Computed values

[r2SCAN+rVV10] Na₂N (I4/mmm, tetragonal): formation energy = -0.04 eV per atom